Computed values

TiSSe (I212121, orthorhombic), uniaxial [010] strain of +2% by PBEsol => m_h* (harmonic average over directions) 0.792 m_e, strain energy 0.235 meV atom⁻¹, applied uniaxial stress (σ > 0 for tension) 0.298 GPa
rock-salt rubidium fluoride (Fm-3m, cubic), uniaxial [001] strain of +2% by PBEsol+D3(BJ) (remark: doubtful) => m_h* (harmonic average over directions) 2.433 m_e
C5H5NO3S (P21/c, monoclinic), at a pressure of 2 GPa by TASK (remark: doubtful) => m_h* (harmonic average over directions) 8.566 m_e
C18H8O4 (P21/c) by rVV10 => m_h* (harmonic average over directions) 5.958 m_e
C16H10CdN4S4 (C2, monoclinic) by r²SCAN+D3(BJ) (remark: doubtful) => m_h* (harmonic average over directions) 3.938 m_e
C30H12O4 (P-1, triclinic) by r²SCAN+D3(BJ) (remark: doubtful) => m_h* (harmonic average over directions) 2.042 m_e
HfZr3O8 (P1), +1.5% biaxial strain in the (001) plane by PBEsol => m_h* (harmonic average over directions) 1.773 m_e, strain energy 6.277 meV atom⁻¹, mean biaxial stress (tension positive) 6.307 GPa
CuSiO3 (Pmma), -0.8% biaxial strain in the (001) plane by mBEEF (remark: not the ground state; doubtful) => m_h* (harmonic average over directions) 2.127 m_e
Sn2ZnO3 (P21/m, monoclinic) by vdW-DF-C09 => m_h* (harmonic average over directions) 0.822 m_e
Sn4AtI7 (Cm, monoclinic) by r²SCAN => m_h* (harmonic average over directions) 0.781 m_e
RbIF6 (R-3m, rhombohedral) by PBEsol (remark: doubtful) => m_h* (harmonic average over directions) 4.514 m_e
C26H26Br2N2O3 (P-1, triclinic) by HISS+SOC (remark: doubtful) => m_h* (harmonic average over directions) 2.079 m_e
C7BrF4N (Pna21, orthorhombic), at a pressure of 1 GPa by r²SCAN+D3(BJ) => m_h* (harmonic average over directions) 2.922 m_e
BeGa2Te4 (I-4) by PBEsol+D3(BJ) => m_h* (harmonic average over directions) 0.233 m_e
Al4GeSb2Se (I-42m, tetragonal), fixed Ga4GeSb2Se cell by PBEsol => m_h* (harmonic average over directions) 0.200 m_e, Hill shear modulus 29.61 GPa, Young's modulus E in the Hill approximation 75.99 GPa, elastic stiffness constant C11 84.93 GPa, elastic stiffness constant C12 45.83 GPa
B3 beryllium selenide, (111) biaxial strain, ε_∥ = -3%, ε_⊥ = 0 by TASK => m_h* (harmonic average over directions) 0.365 m_e
Cd2Mg3S3Se2 (Imm2, orthorhombic), (010)-plane biaxial strain: -1.6% by PBEsol => m_h* (harmonic average over directions) 0.464 m_e, strain energy 3.345 meV atom⁻¹, mean biaxial stress (tension positive) -1.265 GPa
MgHg2ZnTe4 (P-4m2) by PBEsol => m_h* (harmonic average over directions) 0.087 m_e, Hill shear modulus 14.80 GPa, Young's modulus E in the Hill approximation 39.74 GPa, elastic stiffness constant C11 67.12 GPa, elastic stiffness constant C12 23.86 GPa
B6P5As (Cm, monoclinic), +3.38% [001]/[010] shear strain by BEEF-vdW => m_h* (harmonic average over directions) 0.281 m_e
SrBi2O6 (P-31m, trigonal), at a pressure of 2.5 GPa by PBEsol => m_h* (harmonic average over directions) 3.452 m_e
germanium disulfide (I-42d, tetragonal) by LDA (remark: doubtful: it relaxed to a cell whose proportions differ from the given one's by over 8%) => m_h* (harmonic average over directions) 0.509 m_e
Zn2Cd2S2SeTe (Aem2) by LAK (remark: doubtful) => m_h* (harmonic average over directions) 0.492 m_e
hexagonal SrNiO3 (P63/mmc), +2.4% biaxial strain in the (11-20) plane by PBEsol (remark: doubtful) => m_h* (harmonic average over directions) 3.409 m_e
Cs2ReF2I4 (I4/mmm, tetragonal) by BEEF-vdW (remark: doubtful) => m_h* (harmonic average over directions) 3.842 m_e
C12H8O2S (C2/c, monoclinic), at a pressure of 1 GPa by r²SCAN+D3(BJ) => m_h* (harmonic average over directions) 2.486 m_e
La2ScLuO6 (Pm) by r²SCAN (remark: doubtful) => m_h* (harmonic average over directions) 2.752 m_e
PbZn2Se2Te (P3m1, trigonal) by r²SCAN => m_h* (harmonic average over directions) 0.473 m_e
CsTiSe2 (C2/c, monoclinic), (100)-plane biaxial strain: -1% by r²SCAN (remark: doubtful) => m_h* (harmonic average over directions) 4.077 m_e
thallium lead iodide (Pnma, orthorhombic) by PBEsol => m_h* (harmonic average over directions) 0.698 m_e
barium indate (Ima2, orthorhombic), uniaxial [010] strain of +2% by PBEsol (remark: doubtful) => m_h* (harmonic average over directions) 0.759 m_e
GeSi5 (P2/c), +3% biaxial strain in the (001) plane by MS2 => m_h* (harmonic average over directions) 0.233 m_e, strain energy 19.53 meV atom⁻¹, mean biaxial stress (tension positive) 4.978 GPa
AlSiO3 (P-31m, trigonal), uniaxial [1-100] strain of +2% by TASK => m_h* (harmonic average over directions) 0.886 m_e